DFT results

a Σ3(112) grain boundary in Mo with its tight atom taken out, in a 2-fold cell by PET-MAD (a learned potential) → energy of segregation per defect -0.173 eV, γ_GB 2.21 J m⁻², grain boundary expansion 0.447 angstrom
(10-15) grain boundary in Ru with interstitial S at site 3 and substitutional S at the loose site by PET-MAD (a learned potential) → energy of segregation per defect -0.981 eV, γ_GB 0.724 J m⁻², grain boundary expansion 0.943 angstrom
oxygen on a monolayer of Ru on Au(111) by PET-MAD (a learned potential) → adsorption energy E_ads of O at 1/4 monolayer -4.95 eV, differential O adsorption energy from 1/4 to 1/2 ML -4.03 eV, adsorption energy E_ads of the O added between 1/2 and 1 ML -3.41 eV, O–surface stretching frequency at 1/4 ML 353 cm-1
O/Nb(110) (ε = +3%) by BEEF-vdW (VASP) → adsorption energy E_ads of O at 1/4 monolayer -4.96 eV, Δφ(θ = 1/4 ML) -0.12 eV, O–surface stretching frequency at 1/4 ML 448 cm-1
atomic oxygen on the Ti monolayer supported on Rh/Ru(0001) by PET-MAD (a learned potential) → adsorption energy E_ads of O at 1/4 monolayer -6.29 eV, differential O adsorption energy from 1/4 to 1/2 ML -6.28 eV, adsorption energy E_ads of the O added between 1/2 and 1 ML -5.61 eV, O–surface stretching frequency at 1/4 ML 527 cm-1
formation of H₃Si–SiCl(OH)–SiH₃ from SiCl(OH) and H₃Si–SiH₃ by insertion by ωB97M-V (Psi4, def2-TZVPD) → energy of the insertion transition state relative to the free reactants 107.89 kJ mol⁻¹, overall reaction energy -103.00 kJ mol⁻¹, ΔE_ST of the inserting species 280.25 kJ mol⁻¹
Si(001)/SiO₂ interface (model A, ε = +0.7%) with Si hopping via O-Si⁴⁺-O around site 18 (θ(Si-O-Si) = 144°, 154°) by PET-MAD (a learned potential) → total-energy change for the migration step 1.17 eV, diffusion barrier 1.82 eV
gallium impurity occupying silicon site 1 in plane 3, surrounded by 4 Si, at an amorphous Ti₀.₅₀Si₀.₅₀ contact on silicon (sample 2) by DFT (r2SCAN) → dopant-induced volume change -0.584 Å^3, residual ΔE after dopant removal 0.00055 eV, absolute residual volume change after dopant removal 0.021 Å^3
Si/amorphous Ti₀.₅₀Si₀.₅₀ interface (sample 2) with In in place of Si at site 1 of layer 2 (neighboring atoms: 1 Ti and 4 Si) by a tunnelling model on r2SCAN (VASP, relaxed, spin orbit: False) → log₁₀ of contact resistivity ρ_c in Ω-cm² -8.78
O adlayer on a monolayer Al film on Re(0001) under an imposed strain of +2% by the mean of r2SCAN and BEEF-vdW → adsorption energy E_ads of O at 1/4 monolayer -4.64 eV, differential O adsorption energy from 1/4 to 1/2 ML -4.32 eV, adsorption energy E_ads of the O added between 1/2 and 1 ML -4.87 eV, O–surface stretching frequency at 1/4 ML 474 cm-1, ΔE for exchanging the top two layers in the presence of oxygen 1.2 eV atom⁻¹
a Σ5(210) grain boundary in Ir with Cl in hole 1 and S in hole 2 by PET-MAD (a learned potential) → energy of segregation per defect -2.52 eV, grain boundary expansion 4.69 angstrom
a Σ3(112) grain boundary in W with B in hole 1 and Cl for its roomy atom, in a 2-fold cell by PET-MAD (a learned potential) → energy of segregation per defect -1.00 eV, grain boundary expansion 0.901 angstrom
a Σ3(111) grain boundary in Cu with S for its roomy atom, in a 5-fold cell by r2SCAN (CP2K, on a learned potential's structure) → resistance-area product 0.4883 fΩ m²
B dopant occupying void site 3, surrounded by 3 Ti, 4 Ge and 1 Si atoms, in the film of amorphous-Ti₀.₅₀(Si,Ge)0.50-on-Si₀.₅Ge₀.₅ contact sample 16 by DFT (r2SCAN) → dopant-induced volume change 9.91 Å^3, residual ΔE after dopant removal 0.00067 eV, absolute residual volume change after dopant removal 0.25 Å^3
N hop via O-Si⁴⁺-O (Si(001)/SiO₂ interface, model B, around site 10, ∠Si-O-Si 137°/121°, strain ε = +6.0%) by PET-MAD (a learned potential) → total-energy change for the migration step 0.767 eV, diffusion barrier 1.57 eV
Al for Si in the film (site 3, with 5 Ti and 2 Si as neighbours) at a contact of amorphous Ti0.33Si0.67 on Si, sample 1 by DFT (r2SCAN) → dopant-induced volume change -0.00473 Å^3, residual ΔE after dopant removal 0.0011 eV, absolute residual volume change after dopant removal 0.30 Å^3